DFT results

crystal & space group & case & theory & result \\
\hline
B1-MoN & Fm-3m & - & GGA-PBE & D(E) averaged from about 0.2 eV below to about 0.2 eV above E$_F$ 0.858 states/eV per atom; Fermi-surface average of v$_F$ 5.973 10⁵ m/s \\
MnZnS2 & Cm & -0.5% biaxial strain in the (001) plane & r2SCAN+rVV10 & net spin moment 0.00 μB per atom \\
MgCo$_6$Ge$_6$ & P6/mmm & ε_[11-20] = +3.6%, uniaxial & GGA-PBEsol & D(E) averaged from about 0.4 eV below to about 0.4 eV above E$_F$ 0.630 states/eV per atom; E$_{strain}$ 12.30 meV per atom; uniaxial tensile stress (negative in compression) 8.616 GPa \\
ordered Mo$_{0.5}$W$_{0.5}$O$_3$ & P4mm & ε_[100] = -1.5%, uniaxial & HSE06@PBE & computed electronic band gap 1.80 eV \\